Simulation summary

* Ti5InBi2 [I4/mcm]: HSE06 hybrid DFT (remark: doubtful: it includes the strain energy of another functional's geometry) heat of formation -0.22 eV/atom